DFT results

DFT (r2SCAN) gives ZrV2S [Cmcm] (on the lattice of ZrTi2S) a bulk modulus of 107 GPa.
SevenNet-0 (machine-learned potential) gives Y2ZnSi [P4/mmm] a bulk modulus of 69 GPa.
PET-OMat-S (machine-learned potential) gives Co6PdPt3Ni4 [P1] a bulk modulus of 166 GPa.
DFT (r2SCAN) gives Hf6InBi [Pm-3] (on the lattice of Ti6InBi) a bulk modulus of 222 GPa.
DFT-PBEsol predicts that CsRbLi4As2 [Pmm2] has a bulk modulus of 20 GPa.
MACE-MPA-0 (machine-learned potential) predicts that LaLuAsBi [R3m] has a bulk modulus of 61 GPa.
DFT (r2SCAN) predicts that TiGeO4 [Cmmm] (remark: doubtful: two programs disagree under PBEsol) has a bulk modulus of 240 GPa.
r²SCAN+D3(BJ) gives CrCoTe [Cmcm] (at 4 GPa) a bulk modulus of 87 GPa.
SevenNet-0 (machine-learned potential) gives MgCd7SeTe7 [Pmm2] a bulk modulus of 35 GPa.
MACE-MPA-0 (machine-learned potential) gives Sr2Fe3O5 [Immm] a bulk modulus of 94 GPa.
SevenNet-l3i5 (machine-learned potential) predicts that LaIr2Al2 [I4/mmm] has a bulk modulus of 117 GPa.
SevenNet-l3i5 (machine-learned potential) predicts that TaMoMn [Imma] has a bulk modulus of 210 GPa.
PET-OMAD-S (machine-learned potential) gives BaZnAlGa2 [Imm2] a bulk modulus of 51 GPa.
MACE-MPA-0 (machine-learned potential) predicts that KU2Te6 [Immm] has a bulk modulus of 29 GPa.
DFT (LDA) gives TiCoP [F-43m] a bulk modulus of 215 GPa.
BLYP gives TiMnRhGe [F-43m] a bulk modulus of 160 GPa.
PET-OMat-S (machine-learned potential) predicts that HfAuNi4 [F-43m] has a bulk modulus of 191 GPa.
DFT (r2SCAN) gives VTi2Si2C5 [P3m1] a bulk modulus of 191 GPa.
HSE12s predicts that Nb2Ir2GaBi [I-42d] has a bulk modulus of 190 GPa.
SevenNet-0 (machine-learned potential) predicts that Cd6TiO8 [Fm-3m] has a bulk modulus of 125 GPa.
PET-OMAD-S (machine-learned potential) predicts that Mg3PbZn2S6 [P1] has a bulk modulus of 38 GPa.
DFT-PBEsol predicts that CaRh2Sn7 [I4/mmm] has a bulk modulus of 78 GPa.
DFT-PBEsol gives WCr2PtN [P4/mmm] a bulk modulus of 272 GPa.
PET-OMat-S (machine-learned potential) gives Nb2FeIr3 [Cmmm] a bulk modulus of 248 GPa.
DFT (LDA) gives monteponite (CdO) a bulk modulus of 165 GPa. In experiments on it, the bulk modulus is 140 GPa.
SevenNet-0 (machine-learned potential) gives LaNi4Ga2Al [R-3m] a bulk modulus of 107 GPa.
DFT-PBEsol gives MgFeIr2 [Fm-3m] a bulk modulus of 215 GPa.
SOGGA predicts that Ir3GaC [Pm-3m] has a bulk modulus of 295 GPa.
hybrid DFT (HSE06) predicts that RuRhCo2Al4 [I4/mmm] has a bulk modulus of 211 GPa.
rev-vdW-DF2 predicts that VSSe [P63mc] (remark: not the ground state; doubtful) has a bulk modulus of 47 GPa.
DFT-PBEsol predicts that CrFeB4 [P6/mmm] has a bulk modulus of 273 GPa.
DFT (LDA) predicts that IrRhZnGa [F-43m] has a bulk modulus of 251 GPa.